First-principles data

Crystal & Symmetry & Method & Result \\
\hline
NiZnP & P4/nmm & HSE06 hybrid DFT & lowest optical-branch frequency at the BZ center (negative for an imaginary mode) 96.94 cm⁻¹ \\
Cu2HgGeS2Te2 & Fmm2 & DFT-LDA & density of states N(E) averaged over approximately E_F ± 0.2 eV 0.119 states/eV per atom \\